{"formula": "amorphous InGaZnO4 loaded with 3.4 nm⁻² HCl, starting from the bare surface", "case": "recoil ejection of Cl from the surface, kick along the outward normal to the Cl atom, which has 1 Cl-In bond to the surface and lies 0.01 Å below the highest atom, 1.16 nm² cell at 0 K, one trajectory after a recoil of 4.921 eV", "xc": "r2SCAN molecular dynamics", "remark": "the fragment may still share charge with the slab where its flight was stopped; a learned potential made the glass", "force pulling the Cl back (at 10.3 fs) [eV/Å]": 1.76, "force pulling the Cl back (at 20.8 fs) [eV/Å]": 1.79, "force pulling the Cl back (at 34.3 fs) [eV/Å]": 1.43, "force pulling the Cl back (at 47.8 fs) [eV/Å]": 1.07, "force pulling the Cl back (at 64.3 fs) [eV/Å]": 0.74, "force pulling the Cl back (at 82.3 fs) [eV/Å]": 0.48}